Crystal & Symmetry & System & Theory & Remark & Result & expt. \\
\hline
Al3BN2P2 & P-4m2 & +0.8% biaxial strain in the (001) plane & TPSS & - & strain energy Es 1.083 meV per atom; average in-plane stress (tensile positive) 1.696 GPa & - \\
BaNiSn₃ & I4mm, No. 107 & under biaxial strain of +2% in the (001) plane & PET-OMAD-S (machine-learned potential) & - & cell volume per atom 25.4 Å³ per atom & - \\
CdCu6In & P-6m2 & - & r2SCAN-L & doubtful & DOS near EF (about ±0.2 eV) 0.333 states/eV per atom & - \\
KSbTe2 & R3m & - & OFR2 & - & ΔEf -0.55 eV per atom & - \\
Zr3Hg & Pm-3n & - & DFT (PBEsol) & - & mass per unit volume 9.380 g/cc; average distance from each atom to its closest neighbor 2.840 Å; cell length a 5.517 Å; average Hg-site bond length (12 nearest neighbors) 3.084 Å & a = 5.558 Å (cubic, X-ray diffraction) \\
NbP₂ & C2/m, No. 12 & ε_[010] = +1.2%, uniaxial & r2SCAN meta-GGA & - & frequency of the lowest Γ-point optical mode (negative values denote imaginary frequencies) 172.6 1/cm & - \\
AsGa₃InSb₃ & Pmm2, No. 25 & - & HSE06 hybrid DFT & - & calculated minimum vertical band gap 0.225 eV & - \\
Li₅Se & P-62m, No. 189 & - & r2SCAN meta-GGA & - & ΔEf -0.48 eV per atom & - \\